First-principles data

Formula & Space group & Case & Theory & Remark & Isotropic hyperfine interaction with the oxygen-17 nucleus [MHz] & ¹⁷O anisotropic HFCC A_aniso (A∥ = A_iso + 2A_aniso) [MHz] & ¹⁷O C_Q [MHz] & Quadrupole asymmetry parameter & Voronoi atomic spin population ρ [electrons] & N_s↑ − N_s↓ in the atom's PAW sphere [electrons] \\
\hline
monoclinic HfO2 & P21/c & Ba_Hf–Ba_Hf center, charge -1, spin 1/2, about C1 symmetry, nucleus: O with 1 O at 2.01 Å, 2 Hf at 2.01 to 2.32 Å and 2 Ba at 2.45 to 2.57 Å, part of the defect and with the most spin & HSE06 & this charge is never the stable one & -69.3 & -87.7 & -8.25 & 0.23 & 0.535 & 0.012 \\